First-principles data

When molybdenum chromium nitride (Mo3CrN4) (P-6m2, no. 187) is calculated with SevenNet-l3i5 (machine-learned potential), the lowest Γ-point phonon frequency excluding acoustic modes (imaginary reported as negative) is -88.64 cm-1.
When TlInP2 (R3m) is calculated with PBE, the lowest Γ-point phonon frequency excluding acoustic modes (imaginary reported as negative) is 43.15 cm-1.
We ran rigid-ion Morse (force field) on scandium zinc aluminum oxide (ScZnAlO4) (R3m, no. 160) and found that its lowest Γ-point phonon frequency excluding acoustic modes (imaginary reported as negative) is 129.8 cm-1.
We ran MACE-MPA-0+D3(BJ) (machine-learned potential) on indium gallium selenide (InGaSe2) (Pmn21, no. 31) and found that its lowest Γ-point phonon frequency excluding acoustic modes (imaginary reported as negative) is 20.47 cm-1.
We ran SevenNet-0 (machine-learned potential) on Ti4CN3 (C2/m) and found that its lowest Γ-point phonon frequency excluding acoustic modes (imaginary reported as negative) is 138.7 cm-1.
We ran SevenNet-l3i5 (machine-learned potential) on GdRuPdSi2 (I-4m2) and found that its lowest Γ-point phonon frequency excluding acoustic modes (imaginary reported as negative) is 91.83 cm-1.
When hafnium molybdenum nitride (HfMoN2) (P-6m2, no. 187) is calculated with PBEsol, the lowest Γ-point phonon frequency excluding acoustic modes (imaginary reported as negative) is 95.42 cm-1.
We ran SevenNet-l3i5 (machine-learned potential) on copper indium aluminum oxide (Cu2InAlO4) (C2/m, no. 12) and found that its lowest Γ-point phonon frequency excluding acoustic modes (imaginary reported as negative) is 102.1 cm-1.
We ran LDA on BiSbSeTe2 (R3m, no. 160) and found that its lowest Γ-point phonon frequency excluding acoustic modes (imaginary reported as negative) is 48.94 cm-1.
We ran PBEsol on scandium indium nitride (ScInN2) (Pmmn, no. 59) and found that its lowest Γ-point phonon frequency excluding acoustic modes (imaginary reported as negative) is 113.2 cm-1.
When Y2Al3SnSi (Cm) is calculated with PBEsol, the lowest Γ-point phonon frequency excluding acoustic modes (imaginary reported as negative) is 103.1 cm-1.
We ran EAM (force field) on Co4Pt2Ni intermetallic (C2/m, no. 12) and found that its lowest Γ-point phonon frequency excluding acoustic modes (imaginary reported as negative) is 78.08 cm-1.
We ran PET-MAD-S 1.6 (machine-learned potential) on KLuF4 (R-3m) and found that its lowest Γ-point phonon frequency excluding acoustic modes (imaginary reported as negative) is 84.67 cm-1.
We ran PET-OMat-S+D3(BJ) (machine-learned potential) on Hf2SnS3Se3 (Cm, no. 8) and found that its lowest Γ-point phonon frequency excluding acoustic modes (imaginary reported as negative) is 40.76 cm-1.
When SnGe2SeTe2 (P3m1) is calculated with PBE, the lowest Γ-point phonon frequency excluding acoustic modes (imaginary reported as negative) is 49.12 cm-1.
When CoPtNi intermetallic (P4/nmm, no. 129) is calculated with SevenNet-0 (machine-learned potential), the lowest Γ-point phonon frequency excluding acoustic modes (imaginary reported as negative) is 54.42 cm-1.
When MgHgSeTe (R3m, no. 160) is calculated with SevenNet-0 (machine-learned potential), the lowest Γ-point phonon frequency excluding acoustic modes (imaginary reported as negative) is 20.91 cm-1.
When MoSiC2 (P63mc, no. 186) is calculated with r2SCAN, the lowest Γ-point phonon frequency excluding acoustic modes (imaginary reported as negative) is 85.41 cm-1.
When scandium vanadium nitride (ScV4N5) (P4/mmm, no. 123) is calculated with PBE, the lowest Γ-point phonon frequency excluding acoustic modes (imaginary reported as negative) is -61.03 cm-1.
We ran PET-OMAD-S (machine-learned potential) on Pt2GeSi (Pmn21) and found that its lowest Γ-point phonon frequency excluding acoustic modes (imaginary reported as negative) is 30.83 cm-1.
We ran MACE-MPA-0 (machine-learned potential) on magnesium platinum oxide (MgPtO2) (R-3m, no. 166) and found that its lowest Γ-point phonon frequency excluding acoustic modes (imaginary reported as negative) is 142.2 cm-1.
When TaNiAl2 intermetallic (I-4m2, no. 119) is calculated with PET-OMat-S (machine-learned potential), the lowest Γ-point phonon frequency excluding acoustic modes (imaginary reported as negative) is 130.8 cm-1.
We ran MACE-MPA-0 (machine-learned potential) on PtCuAl2 intermetallic (P21, no. 4) and found that its lowest Γ-point phonon frequency excluding acoustic modes (imaginary reported as negative) is 84.69 cm-1.
When cadmium mercury zinc sulfide (CdHgZn3S5) (R3m, no. 160) is calculated with PBEsol, the lowest Γ-point phonon frequency excluding acoustic modes (imaginary reported as negative) is 26.08 cm-1.
When TaNbAsP (Imm2, no. 44) is calculated with PBE, the lowest Γ-point phonon frequency excluding acoustic modes (imaginary reported as negative) is 152.1 cm-1.
When indium aluminum selenide (InAlSe3) (R3c, no. 161) is calculated with PET-OMat-S+D3(BJ) (machine-learned potential), the lowest Γ-point phonon frequency excluding acoustic modes (imaginary reported as negative) is 63.54 cm-1.
We ran MEAM (force field) on Co3Pd2 intermetallic (I4/mmm, no. 139) and found that its lowest Γ-point phonon frequency excluding acoustic modes (imaginary reported as negative) is 114.3 cm-1.
When C2As2Te (P-3m1) is calculated with PBE+D3(BJ), the lowest Γ-point phonon frequency excluding acoustic modes (imaginary reported as negative) is 67.91 cm-1.
When Zr2Ti2NbN5 (Immm) is calculated with PET-OMAD-S (machine-learned potential), the lowest Γ-point phonon frequency excluding acoustic modes (imaginary reported as negative) is -40.19 cm-1.
When Zn2PI (P3m1, no. 156) is calculated with PBEsol, the lowest Γ-point phonon frequency excluding acoustic modes (imaginary reported as negative) is 46.75 cm-1.
When Ni2SSe (P-6m2) is calculated with PBEsol, the lowest Γ-point phonon frequency excluding acoustic modes (imaginary reported as negative) is 98.02 cm-1.
We ran SevenNet-l3i5 (machine-learned potential) on Zr4CuHg intermetallic (P4/mmm, no. 123) and found that its lowest Γ-point phonon frequency excluding acoustic modes (imaginary reported as negative) is 54.45 cm-1.